DFT results

At the DFT-r2SCAN level, ordered Zr$_{0.5}$Ti$_{0.5}$CuSn$_2$ [No. 99] shows a shortest Cu–Sn bond length of 2.60 angstrom, a d$_{NN}$(Sn–Sn) of 2.92 angstrom, a shortest Ti–Sn bond length of 2.98 angstrom and a shortest Zr–Sn bond length of 3.01 angstrom. According to r²SCAN+U, Ni$_3$VO$_4$(AsO$_4$) [No. 12] has a shortest As–O bond length of 1.69 angstrom, a shortest V–O bond length of 1.70 angstrom and a shortest Ni–O bond length of 2.00 angstrom. According to r²SCAN+rVV10, C$_{10}$H$_9$Cl$_2$N$_3$O$_5$ [No. 2] has a shortest C–Cl bond length of 1.72 angstrom. According to r²SCAN+rVV10, Sr2PdP [P21/m] has a shortest Pd–P bond length of 2.52 angstrom and a shortest Sr–Pd bond length of 2.99 angstrom.